First-principles data

When Sr₂HgSbP in Cmc2₁ is calculated with r2SCAN+rVV10, the electron DOS effective mass is 0.12 mₑ, the effective density of states at the conduction band edge at room temperature is 1.1e+18 per cm³, the splitting between the lowest and second-lowest conduction bands is 0.49 eV, the hole effective mass is 0.45 mₑ, the effective hole mass for density of states calculations is 0.76 mₑ and the valence-band effective DOS at room temperature is 1.7e+19 per cm³.

We ran DFT-r2SCAN on Pr₂NpO₆ in Pnnm and found that its electron DOS effective mass is 7.2 mₑ, its effective density of states at the conduction band edge at room temperature is 4.8e+20 per cm³, its splitting between the lowest CB and the next like-spin CB is 0.00 eV, its spin splitting between the conduction band edges is 0.06 eV, its effective hole mass for density of states calculations is 21 mₑ and its valence-band effective DOS at room temperature is 2.3e+21 per cm³.

When Ba8Te4Se3S in R-3m is calculated with r2SCAN+rVV10, the electron DOS effective mass is 0.97 mₑ, the effective density of states at the conduction band edge at room temperature is 2.4e+19 per cm³, the splitting between the lowest and second-lowest conduction bands is 0.00 eV, the hole effective mass is 0.80 mₑ, the effective hole mass for density of states calculations is 1.4 mₑ and the valence-band effective DOS at room temperature is 4e+19 per cm³.

When K₂CaCeTe₄ in P2/m is calculated with r2SCAN+rVV10, the electron DOS effective mass is 35 mₑ, the effective density of states at the conduction band edge at room temperature is 5.1e+21 per cm³, the splitting between the lowest and second-lowest conduction bands is 0.00 eV, the hole effective mass is 1.4 mₑ, the effective hole mass for density of states calculations is 1.8 mₑ and the valence-band effective DOS at room temperature is 6.1e+19 per cm³.

When ZnBeS₂ in Pmn2₁ is calculated with DFT-r2SCAN, the electron DOS effective mass is 0.45 mₑ, the effective density of states at the conduction band edge at room temperature is 7.7e+18 per cm³, the splitting between the lowest and second-lowest conduction bands is 0.61 eV, the hole effective mass is 0.70 mₑ, the effective hole mass for density of states calculations is 2.0 mₑ and the valence-band effective DOS at room temperature is 7.2e+19 per cm³.

We ran DFT-r2SCAN on Rb₃NaOs₂O₈ in P-3m1 and found that its electron DOS effective mass is 7.3 mₑ, its effective density of states at the conduction band edge at room temperature is 5e+20 per cm³, its splitting between the lowest CB and the next like-spin CB is 0.01 eV, its hole effective mass is 15 mₑ, its effective hole mass for density of states calculations is 12 mₑ and its valence-band effective DOS at room temperature is 1e+21 per cm³.

When TlCrMo₂O₈ in Pnma is calculated with r2SCAN+U, the electron DOS effective mass is 10 mₑ, the effective density of states at the conduction band edge at room temperature is 8e+20 per cm³, the splitting between the lowest CB and the next like-spin CB is 0.00 eV, the hole effective mass is 41 mₑ, the effective hole mass for density of states calculations is 16 mₑ and the valence-band effective DOS at room temperature is 1.6e+21 per cm³.

We ran r2SCAN+rVV10 on Ca3AsBr2Cl in P4/mmm and found that its electron DOS effective mass is 0.94 mₑ, its effective density of states at the conduction band edge at room temperature is 2.3e+19 per cm³, its splitting between the lowest and second-lowest conduction bands is 0.00 eV, its hole effective mass is 0.56 mₑ, its effective hole mass for density of states calculations is 0.80 mₑ and its valence-band effective DOS at room temperature is 1.8e+19 per cm³.